Simulation summary

Q: What does PBEsol give for Lu3Y2LaN6 [C2/m, #12]?
A: The bulk modulus B0 is 167 GPa.